Calculated properties

ScSH [P-6m2]; GW (G₀W₀@HSE06); calculated smallest direct gap 2.290 eV
BeZn2SeTe2 [P3m1]; TPSSh; calculated band gap 1.69 eV